Computed values

Zn2VO4 (zinc vanadium oxide) (C2/m, No. 12), (100) surface plane, 15.2-Å-thick slab; PBEsol; mean nearest-neighbour (NN) spacing: 1.879 Å; vertical distance between the film's topmost and bottommost nuclei: 13.18 Å; shortest interatomic distance: 1.850 Å
RuWO5 (ruthenium tungsten oxide) (Amm2, No. 38), (110) surface plane, 4.0-Å-thick slab; r2SCAN; mean nearest-neighbour (NN) spacing: 1.808 Å; vertical distance between the film's topmost and bottommost nuclei: 4.782 Å; shortest interatomic distance: 1.665 Å
intermetallic YMn2Ga4 (I4/mmm, No. 139), (101) surface plane, 8.0-Å-thick slab; r2SCAN; mean nearest-neighbour (NN) spacing: 2.630 Å; vertical distance between the film's topmost and bottommost nuclei: 6.711 Å; shortest interatomic distance: 2.467 Å
ZrTi3C2S2 (P3m1, No. 156), (11-20) surface plane, 8.1-Å-thick slab; PBEsol; mean nearest-neighbour (NN) spacing: 2.172 Å; vertical distance between the film's topmost and bottommost nuclei: 7.083 Å; shortest interatomic distance: 2.045 Å
indium tribromide (InBr3) (C2/m, No. 12), two-dimensional crystal, 1L nanosheet; HSE06+D3; mean nearest-neighbour (NN) spacing: 2.691 Å; vertical distance between the top and bottom atoms: 3.102 Å; cell parameter a: 6.800 Å
Rb3TaSe2Po2 (Fmm2, No. 42), (110) surface plane, 8.5-Å-thick slab; HSE06; mean nearest-neighbour (NN) spacing: 2.861 Å; vertical distance between the film's topmost and bottommost nuclei: 7.381 Å; shortest interatomic distance: 2.352 Å
intermetallic Ag3InGa3 (P63/mmc, No. 194), (0001) surface plane, 11.9-Å-thick slab; r2SCAN; mean nearest-neighbour (NN) spacing: 2.722 Å; vertical distance between the film's topmost and bottommost nuclei: 9.945 Å; shortest interatomic distance: 2.658 Å
La3NTeSe (P21/m, No. 11), (110) surface plane, 3.8-Å-thick slab; r2SCAN; mean nearest-neighbour (NN) spacing: 2.619 Å; vertical distance between the film's topmost and bottommost nuclei: 2.810 Å; shortest interatomic distance: 2.148 Å
intermetallic CaCdPb (P-62m, No. 189), (10-10) surface plane, 6.7-Å-thick slab; r2SCAN; mean nearest-neighbour (NN) spacing: 3.067 Å; vertical distance between the film's topmost and bottommost nuclei: 5.399 Å; shortest interatomic distance: 2.937 Å
V2Se3 (vanadium selenide) (C2/m, No. 12), two-dimensional crystal, 1L nanosheet; r2SCAN+D3(BJ); mean nearest-neighbour (NN) spacing: 2.460 Å; vertical distance between the top and bottom atoms: 4.448 Å; cell parameter a: 3.196 Å; cell length b: 18.66 Å
CoNiCu4 (Cm), (010) surface, 3.7 Å film; PBEsol; mean nearest-neighbour (NN) spacing: 2.359 Å; vertical distance between the film's topmost and bottommost nuclei: 2.424 Å; shortest interatomic distance: 2.109 Å
intermetallic Mg3RhCu2 (P4/mmm, No. 123), (110) surface plane, 8.9-Å-thick slab; r2SCAN; mean nearest-neighbour (NN) spacing: 2.622 Å; vertical distance between the film's topmost and bottommost nuclei: 7.072 Å; shortest interatomic distance: 2.568 Å
TiNiCuAl, (110) film, about 8 Å thick, with Ir for the outermost Al; PBEsol; mean nearest-neighbour (NN) spacing: 2.457 Å; vertical distance between the top and bottom atoms: 7.357 Å; substituent–host NN distance in the slab: 2.575 Å
intermetallic CoNi3 (R-3m, No. 166), (11-20) surface plane, 4.9-Å-thick slab; PBEsol; mean nearest-neighbour (NN) spacing: 2.364 Å; vertical distance between the film's topmost and bottommost nuclei: 3.478 Å; shortest interatomic distance: 2.354 Å
intermetallic Ni3Cu7 (C2/m, No. 12), (100) surface plane, 12.4-Å-thick slab; r2SCAN; mean nearest-neighbour (NN) spacing: 2.441 Å; vertical distance between the film's topmost and bottommost nuclei: 11.07 Å; shortest interatomic distance: 2.388 Å
diindium sulfide (In2S) (P31m, No. 157), (10-10) surface plane, 5.7-Å-thick slab; r2SCAN; mean nearest-neighbour (NN) spacing: 2.694 Å; vertical distance between the film's topmost and bottommost nuclei: 4.157 Å; shortest interatomic distance: 2.646 Å
MoVSeTe3 (C2/m, No. 12), two-dimensional crystal, number of layers: 2; rVV10; mean nearest-neighbour (NN) spacing: 2.619 Å; vertical distance between the top and bottom atoms: 10.49 Å; average spacing between adjacent layers: 6.762 Å
intermetallic Zr4Ru (I4/m, No. 87), (110) surface plane, 11.0-Å-thick slab; r2SCAN; mean nearest-neighbour (NN) spacing: 2.774 Å; vertical distance between the film's topmost and bottommost nuclei: 9.326 Å; shortest interatomic distance: 2.633 Å
intermetallic MgTiAuAg (F-43m, No. 216), (110) surface plane, 11.4-Å-thick slab; r2SCAN; mean nearest-neighbour (NN) spacing: 2.740 Å; vertical distance between the film's topmost and bottommost nuclei: 9.354 Å; shortest interatomic distance: 2.673 Å
HfPdNi (I4mm), (110) surface, 9.3 Å film; r2SCAN; mean nearest-neighbour (NN) spacing: 2.562 Å; vertical distance between the film's topmost and bottommost nuclei: 6.922 Å; shortest interatomic distance: 2.517 Å
Sc2AlN3, (100) film, about 11 Å thick ({211} on the underlying cubic axes), with Y for the outermost Sc; PBEsol; mean nearest-neighbour (NN) spacing: 2.043 Å; vertical distance between the top and bottom atoms: 9.677 Å; substituent–host NN distance in the slab: 2.080 Å
intermetallic SrMg2Cu2Sn2 (R-3m, No. 166), (11-20) surface plane, 11.2-Å-thick slab; r2SCAN; mean nearest-neighbour (NN) spacing: 2.756 Å; vertical distance between the film's topmost and bottommost nuclei: 9.328 Å; shortest interatomic distance: 2.481 Å
intermetallic Au5Zn2Al2 (C2/m, No. 12), (001) surface plane, 10.4-Å-thick slab; r2SCAN; mean nearest-neighbour (NN) spacing: 2.578 Å; vertical distance between the film's topmost and bottommost nuclei: 8.398 Å; shortest interatomic distance: 2.505 Å
yttrium hypocarbide (Y2C), slab cut parallel to the (10-11) plane, around 9 angstroms thick, outermost yttrium swapped out for scandium; PBEsol; mean nearest-neighbour (NN) spacing: 2.312 Å; vertical distance between the top and bottom atoms: 6.966 Å; substituent–host NN distance in the slab: 2.188 Å
Rb2CuCl2Br2 (Cmce, No. 64), (001) surface plane, 3.6-Å-thick slab; r2SCAN; mean nearest-neighbour (NN) spacing: 2.581 Å; vertical distance between the film's topmost and bottommost nuclei: 2.448 Å; shortest interatomic distance: 2.237 Å
Ba2AuP (barium gold phosphide) (Fm-3m, No. 225), (110) surface plane, 11.0-Å-thick slab; HSE06; mean nearest-neighbour (NN) spacing: 3.294 Å; vertical distance between the film's topmost and bottommost nuclei: 8.549 Å; shortest interatomic distance: 3.239 Å
intermetallic Y4Zn3Al (R-3m, No. 166), (10-10) surface plane, 4.3-Å-thick slab; r2SCAN; mean nearest-neighbour (NN) spacing: 2.930 Å; vertical distance between the film's topmost and bottommost nuclei: 2.983 Å; shortest interatomic distance: 2.861 Å
Y6PSe3S2 (C2/m, No. 12), (010) surface plane, 17.7-Å-thick slab; r2SCAN; mean nearest-neighbour (NN) spacing: 2.751 Å; vertical distance between the film's topmost and bottommost nuclei: 16.24 Å; shortest interatomic distance: 2.632 Å
Zr2N (zirconium nitride) (I41/amd, No. 141), (001) surface plane, 11.9-Å-thick slab; r2SCAN; mean nearest-neighbour (NN) spacing: 2.241 Å; vertical distance between the film's topmost and bottommost nuclei: 9.810 Å; shortest interatomic distance: 2.201 Å
Ba2GaSe (barium gallium selenide) (Cmcm, No. 63), (001) surface plane, 9.1-Å-thick slab; r2SCAN; mean nearest-neighbour (NN) spacing: 3.020 Å; vertical distance between the film's topmost and bottommost nuclei: 7.439 Å; shortest interatomic distance: 2.412 Å
Zn2ZrF8 (C2/m), (001) surface, 8.5 Å film; HSE06; mean nearest-neighbour (NN) spacing: 1.984 Å; vertical distance between the film's topmost and bottommost nuclei: 6.880 Å; shortest interatomic distance: 1.915 Å
CoPdNi2 (P-6m2), (11-20) surface, 7.7 Å film; PBEsol; mean nearest-neighbour (NN) spacing: 2.400 Å; vertical distance between the film's topmost and bottommost nuclei: 6.865 Å; shortest interatomic distance: 2.321 Å